- tetragonal calcium lanthanum antimonide CaLa₂Sb₂ (P4/mbm, No. 127): DFT-r2SCAN mass density 5.71 g/cc, formation energy ΔEcp relative to the most competing phases -6 meV per atom, atomisation energy per atom 4.28 eV atom⁻¹, Fermi-level density of states 0.30 per eV per atom
- orthorhombic copper magnesium indium telluride CuMgInTe₃ (C222₁, No. 20): r2SCAN+rVV10 calculated band gap 0.92 eV
- Ta2Au (P42/mnm): DFT-r2SCAN modulus of elasticity in shear 95 GPa, modulus of elasticity in tension 248 GPa
- (021)-oriented orthorhombic rhenium dioxide trifluoride surface (Cmce, No. 64): r2SCAN+rVV10 specific surface energy 0.13 J/m2
- K2NiF4-type NiRb₂F₄: DFT-r2SCAN calculated band gap 3.31 eV
- tetragonal niobium germanide Nb₃Ge₂ (P4/mbm, No. 127): r2SCAN+rVV10 area-weighted mean surface energy from the Wulff construction 2.067 J/m2, Wulff area fraction of the main facet family 52 %, flatness of the minimum-surface-energy crystal shape 1, elongation of the equilibrium crystal shape 1, Wulff shape sphericity Ψ 0.95, formation energy of a 5 nm nanoparticle -0.250 eV atom⁻¹
- orthorhombic titanium sulfide TiS₅ (Cmcm, No. 63): r2SCAN+D4 magnetic moment per atom 0.00 μ_B/atom
- monoclinic Li₃Cu₆Al intermetallic (P2₁/m, No. 11): DFT-r2SCAN surface energy γ of the lowest-energy face in its most stable termination 0.62 J/m2, work function of the most stable termination of the lowest-energy surface 2.67 eV
- triclinic CuMg₇O₁₆ (P1̄, No. 2): DFT-HSE06 calculated band gap 3.34 eV
- SnTe2 (P-3m1): optB88-vdW V/N 32.0 Å^3/atom
- monoclinic rubidium indium antimonide RbInSb (C2/m, No. 12): r2SCAN+rVV10 V/N 34.9 Å^3/atom
- tetragonal ordered Ga₀.₂₅Al₀.₇₅As (I4̄2m, No. 121): r2SCAN+rVV10 mass density 4.12 g/cc, formation energy ΔEcp relative to the most competing phases 3 meV per atom, atomisation energy per atom 3.88 eV atom⁻¹
- tetragonal dysprosium indium germanide Dy₂InGe₂ (P4/mbm, No. 127): DFT-r2SCAN modulus of elasticity in shear 36 GPa, modulus of elasticity in tension 94 GPa
- hexagonal La₃MgBi₅ intermetallic (P6₃/mcm, No. 193): DFT-r2SCAN K0 53 GPa
- trigonal barium cadmium niobate (P3̄m1, No. 164): DFT-r2SCAN heat of formation -2.98 eV atom⁻¹
- rhombohedral rubidium iridium sulfide RbIrS₂ (R3̄m, No. 166): DFT-HSE06 calculated minimum direct band gap 2.49 eV
- triclinic barium strontium titanium oxide Ba₂₄Sr₁₁TiO₃₆ (P1, No. 1): DFT-r2SCAN K0 75 GPa
- ZnRuO4 (Cmmm), (311) surface: DFT-r2SCAN specific surface energy 0.68 J/m2
- orthorhombic Ni₃O₅B (Pbam, No. 55): DFT-r2SCAN heat of formation -1.58 eV atom⁻¹
- Y4C5 (Pbam): DFT-PBEsol mass density 4.92 g/cc, formation energy ΔEcp relative to the most competing phases -9 meV per atom, Fermi-level density of states 0.36 per eV per atom
- CuNbTe2 (Pm), (001) surface: r2SCAN+rVV10 specific surface energy 0.58 J/m2
- Ca7AlMo8O32 (P1): DFT-r2SCAN modulus of elasticity in shear 35 GPa, modulus of elasticity in tension 91 GPa
- (001)-oriented orthorhombic strontium iridium oxide SrIr₂O₆ surface (Pnma, No. 62): DFT-r2SCAN specific surface energy 1.12 J/m2
- orthorhombic Fe₃Ir₅ intermetallic (Cmmm, No. 65), V(Fe)[0], iron chemical potential at its upper limit: DFT-r2SCAN E_form 2.25 eV
- SrGeO2 (Pmmn): r2SCAN+rVV10 modulus of elasticity in shear 16 GPa, modulus of elasticity in tension 43 GPa
- forsterite (Mg2SiO4) (Pnma): a fit to the RPA's screening (on r2SCAN's bands) inverse screening radius 1.44 Å⁻¹
- cubic Co₂TiGa intermetallic (Fm3̄m, No. 225), (110) surface plane: RPBE ΔE_N (RPBE) -1.18 eV
- thiospinel magnesium thiochromite: r2SCAN+rVV10 magnetic moment per atom 0.86 μ_B/atom
- hexagonal PrAuPb intermetallic (P6₃/mmc, No. 194), (101̄2) surface plane: DFT-r2SCAN work function 3.71 eV
- tetragonal calcium manganese carbide CaMnC (P4/nmm, No. 129): r2SCAN+rVV10 mass density 3.66 g/cc, formation energy ΔEcp relative to the most competing phases 44 meV per atom, atomisation energy per atom 4.58 eV atom⁻¹, Fermi-level density of states 0.25 per eV per atom
- orthorhombic Zn₃TeS₂ (Cmc2₁, No. 36): r2SCAN+rVV10 heat of formation -0.79 eV atom⁻¹
- orthorhombic strontium lanthanum gallium oxide SrLaGa₃O₇ (Cmm2, No. 35): DFT-r2SCAN V/N 14.4 Å^3/atom